MnCrTe2 (No. 164)
functional: PBEsol
density of states within about 0.2 eV of the Fermi level: 0.627 states/eV per atom
mean Fermi velocity: 3.180 10⁵ m/s
spin polarisation near the Fermi level: -3.43 %
largest spin moment on one atom: 3.462 μB

MoP (P-6m2), +2.4% uniaxial strain along [11-20]
functional: PBE
density of states within about 0.2 eV of the Fermi level: 0.433 states/eV per atom
mean Fermi velocity: 5.705 10⁵ m/s
energy relative to the unstrained cell: 6.733 meV/atom
uniaxial stress, positive in tension: 6.124 GPa

RuCoSnAl (P4mm), -2% biaxial strain in the (001) plane
functional: PBEsol
density of states within about 0.2 eV of the Fermi level: 0.457 states/eV per atom
spin polarisation near the Fermi level: 2.94 %
largest spin moment on one atom: 0.308 μB
energy relative to the unstrained cell: 12.16 meV/atom
mean in-plane stress, positive in tension: -6.935 GPa

ordered ZnTe0.5Se0.5 (No. 166)
functional: LDA
density of states within about 0.2 eV of the Fermi level: 0.282 states/eV per atom
mean Fermi velocity: 6.351 10⁵ m/s

PtCrTe4 (No. 10), 2 GPa
functional: rev-vdW-DF2
density of states within about 0.2 eV of the Fermi level: 0.367 states/eV per atom
spin polarisation near the Fermi level: 14.37 %
largest spin moment on one atom: 2.783 μB

Sn (Imma), -4.5% biaxial strain in the (001) plane
functional: LDA
density of states within about 0.2 eV of the Fermi level: 0.415 states/eV per atom
mean Fermi velocity: 13.02 10⁵ m/s

ZnSe (No. 194)
functional: PBEsol
remark: doubtful
density of states within about 0.2 eV of the Fermi level: 0.101 states/eV per atom

YBi (Fm-3m), on the lattice of YSb
functional: LDA
density of states within about 0.2 eV of the Fermi level: 0.151 states/eV per atom
mean Fermi velocity: 7.940 10⁵ m/s